{"compound": "Sc₃Ag₃Ge₂Si", "space_group": "P6̄2m", "method": "r²SCAN", "d_NN(Ag–Si) [Å]": 2.62, "d_NN(Ag–Ge) [Å]": 2.63, "d_NN(Sc–Si) [Å]": 2.85}
{"compound": "CaPtF6", "space_group": "R-3", "method": "r²SCAN", "d_NN(Pt–F) [Å]": 1.94, "d_NN(Ca–F) [Å]": 2.26}
{"compound": "K₃AlTe₃", "space_group": "P2₁/c", "method": "r2SCAN+rVV10", "d_NN(Al–Te) [Å]": 2.59, "d_NN(K–Te) [Å]": 3.43}
{"compound": "C12H4B2Br2Cl4", "space_group": "C2/c", "method": "r2SCAN+rVV10", "d_NN(C–H) [Å]": 1.08, "C–C nearest-neighbor distance [Å]": 1.39, "d_NN(C–B) [Å]": 1.55, "d_NN(C–Cl) [Å]": 1.71, "d_NN(B–Br) [Å]": 1.93}
{"compound": "Ca₃Pd₂Ag₃", "space_group": "P6̄2m", "method": "r²SCAN", "d_NN(Pd–Ag) [Å]": 2.82, "d_NN(Ca–Pd) [Å]": 2.98}
{"compound": "LaBi₂O₄Br", "space_group": "P4/mmm", "method": "r²SCAN", "d_NN(Bi–O) [Å]": 2.25, "d_NN(La–O) [Å]": 2.50, "d_NN(Bi–Br) [Å]": 3.52}
{"compound": "BaGe(IO₃)₆", "space_group": "R3", "method": "r²SCAN", "d_NN(I–O) [Å]": 1.80, "d_NN(Ge–O) [Å]": 1.88, "d_NN(Ba–O) [Å]": 2.80}
{"compound": "Ca₄Bi₂Sb", "space_group": "I4̄2d", "method": "r2SCAN+rVV10", "d_NN(Ca–Sb) [Å]": 3.18, "d_NN(Ca–Bi) [Å]": 3.21}
{"compound": "Mg5Te4S", "space_group": "P3m1", "method": "r2SCAN+rVV10", "d_NN(Mg–S) [Å]": 2.42, "d_NN(Mg–Te) [Å]": 2.75}
{"compound": "Tl₃Mn₂Br₂Cl₅", "space_group": "I4/mmm", "method": "r2SCAN+U+rVV10", "d_NN(Mn–Cl) [Å]": 2.49, "d_NN(Mn–Br) [Å]": 2.66, "d_NN(Tl–Br) [Å]": 3.27, "d_NN(Tl–Cl) [Å]": 3.38}
{"compound": "SrZn4Ge3", "space_group": "P4/mmm", "method": "r²SCAN", "Ge–Ge nearest-neighbor distance [Å]": 2.51, "d_NN(Zn–Ge) [Å]": 2.56, "d_NN(Sr–Ge) [Å]": 3.37}
{"compound": "C₁₂H₁₂Br₂CdN₄O₆", "space_group": "Fdd2", "method": "r2SCAN+rVV10", "d_NN(C–H) [Å]": 1.08, "d_NN(O–N) [Å]": 1.23, "C–C nearest-neighbor distance [Å]": 1.37, "d_NN(Cd–O) [Å]": 2.35, "d_NN(H–Br) [Å]": 2.67}